Simulation summary

HSE06 on r2SCAN geometries predicts that an O atom (bonded to 2 In, 1 Ga and 1 Zn; to 1 In, 1 Ga and 1 Zn without the defect; 3.87 Å from the defect) at an O vacancy (charge +2; the missing O was bonded to 1 In, 1 Ga and 2 Zn; nearest metals Ga at 2.2 Å, In at 2.4 Å, Zn at 2.7 Å, Zn at 2.9 Å and Ga at 3.3 Å) in a-InGaZnO4 obtained at a quenching rate of 270 K ps⁻¹ (remark: such values missed their lab check; a learned potential made the glass) has a C_Q(¹⁷O) of -2.89 MHz.